ordered MoS0.25Te1.75 (space group P3m1), neutral tellurium-site vacancy (site 3 of 7), 36 atoms/cell by rev-vdW-DF2 (remark: doubtful) -> total spin moment ms of the cell 0.118 Bohr magnetons, maximum site-projected spin moment 0.044 Bohr magnetons